Computed values

[HSE06-D3(BJ)//r²SCAN+rVV10] H/Ge(111), reaction SnH4(g) + H* → SnH3* + H2(g) (exchange with a surface group; the two bonds swap partners) at a surface Ge atom, lateral cell area of 1.25 nm² (remark: not checked against measurements; other bonds change too; the product isn't quite the equation's): reaction energy after desorption of the gaseous product, relative to the separated reactants = 0.21 eV, reaction energy to the adsorbed product state, referenced to the separated reactants, before desorption = 0.16 eV, desorption energy of the gaseous product = 0.06 eV
[optB88-vdW//r²SCAN+rVV10] amorphous SiO2 surface bearing 4.1 OH groups per nm², reaction Ru(tmm)(CO)3 → Ru(tmm)(CO)2* + CO (Ru(tmm)(CO)3 = tricarbonyl(trimethylenemethane)ruthenium) at a full inhibitor layer of 2,2,6,6-tetramethyl-3,5-heptanedione (enol) (bound by Hthd + OH* → C11H19O2* + H2O; 1.4 per nm²), slab cell with a surface area of 1.45 nm² (remark: not checked against measurements; one patch of a glass that a learned potential made; the reference layer relaxed to a lower form; the slab has a lower form): energy of the adsorbed products relative to the separated reactants = 0.94 eV
[r²SCAN+rVV10//rev-vdW-DF2] *SiFI2 → *SiFI + *I on TaSi2(10-12) (Si-terminated) (remark: not checked against measurements; the surface itself rearranges): ΔrE for separately adsorbed species = -0.42 eV
[rev-vdW-DF2//r²SCAN+rVV10] clean Si(001)-(2×1) apart from the reaction site, reaction SiHCl2* → SiHCl* + Cl* (decomposition of an adsorbed fragment; the group's Cl moves to a surface Si atom that is three or more bonds from its site, and its Si atom bonds to a surface Si atom that is two bonds from its site) at the two atoms of one dimer (Si-SiHCl2 and Si-H), lateral cell area of 2.36 nm² (remark: not checked against measurements; a state with two lone dangling bonds may have a lower, spin-polarized form): reaction energy (ΔE_rxn) = -0.38 eV
[optB88-vdW//rev-vdW-DF2] reaction CoCp(CO)2* + H* → Co(CO)2* + CpH* on Co(0001) (remark: this method puts whole depositions too far uphill): ΔrE for separately adsorbed species = 0.54 eV
[optB88-vdW//rev-vdW-DF2] decomposition of SiH3OCH(CH3)2* into CH3CH(CH3)O* + SiH3* on the Si-terminated (021) facet of TiSi2 in the C49 structure (cell axes a < c < b) (remark: not checked against measurements): ΔrE for separately adsorbed species = -1.28 eV
[RPBE//rev-vdW-DF2] TiH(NH)* → Ti(NH)* + H* on N/Ti-terminated TiN(100) (remark: this method puts whole depositions too far uphill): ΔrE for separately adsorbed species = 1.15 eV
[r²SCAN+rVV10//rev-vdW-DF2] CCHCHCCHCC(ads) → CCHCHC(ads) + CHCC(ads) on Mo(110) (remark: not checked against measurements): ΔrE for separately adsorbed species = -0.20 eV
[HSE06-D3(BJ)//r²SCAN+rVV10] amorphous HfO2 surface bearing 6.7 OH groups per nm², reaction [C2H3O2]* + HfCp2Cl2 → Cl* + [C2H3O2]Hf(C5H5)2Cl* (HfCp2Cl2 = dichlorobis(cyclopentadienyl)hafnium) at a full inhibitor layer of acetic acid (bound by AcOH + OH* → C2H3O2* + H2O; 6.7 per nm²), slab cell with a surface area of 1.19 nm² (remark: not checked against measurements; in the adsorbed product the ligand only bridges to the surface; one patch of a glass that a learned potential made): energy of the adsorbed products relative to the separated reactants = 0.15 eV
[optB88-vdW//rev-vdW-DF2] the reaction Ru(MeCp)* + H* → Ru* + MeCpH* on Ru(0001), MeCpH: 1-methylcyclopentadiene (remark: this method puts whole depositions too far uphill): ΔrE for separately adsorbed species = 0.76 eV
[r²SCAN+rVV10//rev-vdW-DF2] reaction Rh(EtCp)(cod)* + O* → Rh(cod)* + cyclo[C(CH2CH3)(O)CHCHCHCH]* on Rh(111), cod: 1,5-cyclooctadiene (remark: this method puts whole depositions too far uphill; the slab's lower magnetic state isn't used): ΔrE for separately adsorbed species = -1.15 eV
[r²SCAN+rVV10//rev-vdW-DF2] surface reaction CH3NH2_ads → CH3_ads + NH2_ads on NbSi2(10-12), Si termination (remark: not checked against measurements; the surface itself rearranges): ΔrE for separately adsorbed species = -1.44 eV